First-principles data

When Zr at the Mo(110)/TiN(001) coincidence interface (one solute atom per 0.84 nm², matched at 12:10 surface cells, rotated by 26.2°, TiN strained by -1.9% and -4.1%) is calculated with r²SCAN (remark: this method missed its lab check; an idealized interface, with no sites tried inside the TiN; the fracture surfaces are metastable), the Rice-Wang change in the work of separation per solute atom (negative if embrittling) (solute on the TiN fracture surface) is 3.85 eV and the change in the work of separation per area (solute on the TiN fracture surface) is 0.73 J/m².
We ran RPBE on iridium solute at the Σ9 (221)[1-10] coincidence-site-lattice symmetric tilt boundary in bcc molybdenum (one solute atom per 0.89 nm²) (remark: only its sign in r2SCAN was checked against measurements) and found that its Rice-Wang change in the work of separation per solute atom (negative if embrittling) (solute at its most stable site on either fracture surface) is 0.52 eV.